Calculated properties

## LiGeNO (space group Pmmn, no. 59)
MACE-MPA-0+D3(BJ) (machine-learned potential) results
heat of formation: -1.2 eV atom⁻¹